DFT results

r2SCAN run on non-crystalline Ga2O3, O atom (bonded to 3 Ga; 2.89 Å from the defect) at interstitial H (charge -1; as H on metal; nearest metals Ga at 1.5 Å, Ga at 2.6 Å, Ga at 2.6 Å, Ga at 2.7 Å and Ga at 3.4 Å) (remark: not checked against measurements; a learned potential made the glass; usually not the lowest form at this charge; without the cell's charged background, about 0.2 eV higher per unit of positive charge; with the core hole its sign may differ) finished: initial-state O 1s core-level binding energy shift relative to the O average in the defect-free film = 0.03 eV, O 1s binding energy shift in the initial-state approximation, relative to the same atom without the defect = -0.11 eV
transition-state theory with Eckart tunneling on ωB97M-V//ωB97X-D3(BJ) run on the gas-phase protolysis Nb(OH)F4 + H2O → Nb(OH)2F3 + HF (remark: this method missed its lab check on rates) finished: log10 of the high-pressure-limit rate constant (cm³ molecule⁻¹ s⁻¹) at 100 °C = -15.2, log10 of the high-pressure-limit rate constant (cm³ molecule⁻¹ s⁻¹) at 200 °C = -14.9, log10 of the high-pressure-limit rate constant (cm³ molecule⁻¹ s⁻¹) at 300 °C = -14.7, log10 of the high-pressure-limit rate constant (cm³ molecule⁻¹ s⁻¹) at 400 °C = -14.5
DD-r2SCAN run on c-Si, N at a substitutional site next to Au at a substitutional site, net spin moment: 2 μB for charge 0, 1 μB for charge -1 (remark: the spin is unsure) finished: transition level ε(0/-) measured from the VBM = 0.73 eV, transition level ε(0/-) measured down from the CBM = 0.42 eV
HSE06 run on 4H-CSi, Mg on the Si site next to Mg on the Si site, Si h site and Si k site, spin polarization 5 μB at q=+1, 4 μB at q=0, metastable atomic arrangement at q=0 (remark: the spin is unsure; such energies were too low in their lab check) finished: vertical emission energy for recombination of a conduction band electron with the defect in charge state +1 = 2.60 eV, E_abs for electron photoemission to the conduction band from q = 0 (vertical) = 3.13 eV, vertical optical ionization energy, hole to the valence band, initial charge state +1 = 0.54 eV
r2SCAN run on Rh in #225, brittle cleavage along a (111) sheet of Ni solutes occupying Rh lattice sites, Ni areal density 4.0 nm⁻², i.e. 1 per 4 in-plane primitive cells, uncharged cell, interlayer spacing 2.19 Å at the cut (remark: r2SCAN probably overstates the clean faces' magnetism) finished: rigid separation energy in the large-separation limit = 4.495 J/m²
r2SCAN run on amorphous In-Ga oxide (In:Ga = 3:1), O atom (neighbours In at 2.12 Å (which has 5 O), In at 2.22 Å (6 O), In at 2.26 Å (6 O), In at 2.26 Å (6 O); 2.33 Å from the defect) at an O vacancy (charge +2; the missing O was bonded to 2 In and 1 Ga; nearest metals Ga at 2.3 Å, In at 2.5 Å, In at 2.5 Å, Ga at 2.6 Å and In at 2.9 Å) (remark: not checked against measurements; a learned potential made the glass; without the cell's charged background, about 0.2 eV higher per unit of positive charge; with the core hole its sign may differ) finished: initial-state O 1s core-level binding energy shift relative to the O average in the defect-free film = 0.69 eV, O 1s binding energy shift in the initial-state approximation, relative to the same atom without the defect = 0.93 eV
RPBE run on a single Fe adatom at a B step (with a triangular microfacet) of Ru(0001) (remark: the same calculation in r2SCAN+rVV10 missed its lab check on barriers) finished: upper-terrace surface diffusion activation energy, hop mechanism = 0.249 eV, migration barrier along the step bottom, by hopping = 0.492 eV, E_hop for descent over the step (from the upper edge) = 0.614 eV, E_ES (hopping), descent saddle relative to terrace saddle = 0.502 eV, energy barrier for an adatom at the upper step edge to descend by exchange with a step-edge atom = 0.773 eV, additional step-edge barrier for exchange descent, taken as descent saddle energy minus terrace saddle energy = 0.661 eV
RPBE run on Zr migration along the Σ9 (221)[1-10] symmetrical tilt grain boundary in fcc Cu (remark: the same calculation in r2SCAN missed its lab check; may depend on the cell's width) finished: migration energy of the substitutional zirconium–copper vacancy complex along [11-4] = 1.57 eV, energy barrier for Zr interstitial or interstitialcy migration along [1-10] = 0.55 eV
PBEsol on HSE06 geometries run on diamond (C), W at a substitutional site, charge 0, spin 1, about Td symmetry, nucleus: C with 4 C at 1.50 to 1.56 Å, 2.59 Å from the atom with the most spin, mean of 12 alike finished: A_iso(¹³C) = 26.6 MHz, axial component b of the carbon-13 hyperfine tensor (A∥ = a + 2b) = 1.62 MHz, integrated spin magnetization in the atom's Voronoi volume = 0.029 electrons
LAK on r2SCAN geometries run on amorphous oxide of Ga and Zn in the atomic ratio 1:5, Zn atom (bonded to 4 O; 3.28 Å from the defect) at interstitial H (charge +1; as a hydroxyl; nearest metals Zn at 2.3 Å, Zn at 2.5 Å, Zn at 2.5 Å, Zn at 2.6 Å and Zn at 2.7 Å) (remark: such values missed their lab check; a learned potential made the glass) finished: C_Q (e²qQ/h) of ⁶⁷Zn = 24.5 MHz
ωB97X-D3(BJ) run on gas-phase conversion of W(NH2)Br4 to W(NH2)2Br3 via protonolysis by NH3 with release of HBr finished: d(W-Br) for the reacting bond of reactant 1 = 2.40 Å, BO_Mayer(W–Br) of the reacting bond in reactant 1 = 1.15, Hirshfeld partial charge on the W atom of the first reactant = 0.46 e, separation between the H and N atoms of the second reactant's reacting bond = 1.01 Å, Mayer bond index for the H-N bond that reacts in the second reactant = 1.00
ωB97X-D3(BJ) run on gas-phase protolysis Ni(CH2CHCH2)Cp + CH3C(O)OH → Ni(CH2CHCH2)(CH3C(O)O) + CpH finished: d(Ni–O) of the new bond in the first product = 1.96 Å, Mayer bond index for the Ni-O bond formed in the first product = 1.03, q_Ni (Hirshfeld, product 1) = 0.18 e, distance between the newly bonded H and C atoms in the second product = 1.11 Å, Mayer bond order of the new H-C bond in the second product = 0.92
r2SCAN+rVV10 run on hydroxylated (1-102) surface of α-Al2O3 with OH coverages of 4.1 nm⁻² (terminal) and 4.1 nm⁻² (bridging), surface O atom (bonded to 2 Al, and to C of the adsorbate; 1.3 Å below the adsorbate-free surface's top heavy atom) beside intact adsorbed acetic acid, surface coverage 0.82 nm⁻² (remark: a bond of the surface opens) finished: min. O-Al bond distance = 1.83 Å, largest bonded O–Al distance = 2.01 Å, d(O–C_ads) = 1.42 Å
r2SCAN+rVV10 run on one Mn adatom at the triangular-microfaceted B step of the Pd(111) surface (remark: this method missed its lab check on metal adatoms; the slab's magnetism may be an artefact) finished: E_ad at the lower side of the step edge (isolated-atom reference, negative = stable) = -4.527 eV
HISS run on baddeleyite-type HfO2, H at an interstitial site next to Y on the Hf site, total spin moment of 1 μB in the -1 charge state and 0 μB in the -2 charge state, with a metastable structure in the -1 charge state (remark: one charge is never the lowest (negative U); the pair isn't bound at some charges; such barriers missed their lab check, and real ones can be far lower) finished: electron capture barrier E_b (classical, CCD, initial charge state q = -1) = 0.17 eV, ΔE_b for e⁻ capture (Marcus), initial charge state -1 = 0.16 eV
r2SCAN on HSE06 geometries run on ZB AsGa, N on the As site next to a Ga-on-As antisite, charge +1, spin 1/2, about C1 symmetry, nucleus: Ga with 1 N at 2.03 Å, 1 Ga at 2.46 Å and 2 As at 2.54 to 2.58 Å, 2.46 Å from the atom with the most spin finished: integrated spin magnetization in the atom's Voronoi volume = 0.039 electrons